DFT results

When a Zn atom (bonded to 3 O and 1 H; to 4 O without the defect; 1.66 Å from the defect) at an O vacancy holding one H (charge -1; as H on metal; the missing O was bonded to 1 In, 1 Ga and 2 Zn; nearest metals Zn at 1.8 Å, Zn at 1.9 Å, Ga at 2.1 Å, In at 2.4 Å and In at 3.4 Å) in amorphous multicomponent oxide with In, Ga and Zn cations in a mole ratio of 2:3:1 is calculated with DFT (r2SCAN) (remark: not checked against measurements; a learned potential made the glass; metals trap two of the electrons, and in HSE06 such forms are almost never as stable as charge +1; without the cell's charged background, about 0.2 eV higher per unit of positive charge; with the core hole its sign may differ), the ΔE$_B$(Zn 1s, initial state) with respect to the pristine-film Zn average is 0.62 eV and the initial-state Zn 1s core-level binding energy shift relative to the same atom in the defect-free structure is 0.76 eV.
When WOCl$_4$ on Si-terminated tetragonal WSi$_2$(112) with 12.1 preadsorbed O atoms per nm² (in-plane cell area 1.24 nm²) is calculated with rev-vdW-DF2 (remark: the surface itself rearranges; it may split as it lands; may include a further rebuilding of the surface), the closest Cl(ads)–Si(surf) contact is 2.30 Å, the closest O(ads)–Si(surf) contact is 1.76 Å, the maximum W-Cl bond length within the adsorbate is 2.60 Å and the intramolecular W–O bond length of the adsorbed species is 1.80 Å.